Simulation summary

Calculations on Li2Si2O5 (space group Ccc2) (+3% isotropic strain within the (001) plane) with DFT-PBEsol yield a distance from Si to its farthest first-shell neighbor of 1.670 Å and a lattice strain Δd/d0 of the (001) planes of -1.740 %.
With DFT-PBEsol, we obtain for K5CuSe3 (space group P-62m) (+0.75% isotropic strain within the (0001) plane) a theoretical electronic band gap of 0.60 eV.
Calculations on Ce2NAs (space group P3m1) (in the Y2NAs lattice) with DFT-r2SCAN yield a total magnetic moment per atom of 0.50 μB/atom.
Calculations on HfZr2TiN4 (space group Pmm2) (-1% uniaxial strain along [100]) with PET-OMat-S (machine-learned potential) yield a cell volume per atom of 11.4 Å3/atom.
With MACE-MPA-0 (machine-learned potential), we obtain for RbVCl3 (space group P63/mmc) a minimum optical phonon frequency ω_min at the Γ point (imaginary modes negative) of 19.12 cm-1.
With PET-OMAD-S+D3(BJ) (machine-learned potential), we obtain for ordered In0.25Ga0.75N (space group Cm) (-1.5% isotropic strain within the (100) plane) a cell volume per atom of 11.9 Å3/atom.
Calculations on TaWNb2P4 (space group Amm2) with DFT-r2SCAN yield a ΔHf of -0.92 eV per atom.
Calculations on GaN (space group P63/mmc) with DFT (LDA) yield a ΔHf of -0.40 eV per atom. As measured, GaN (P63mc) has a formation enthalpy of -160 kJ/mol.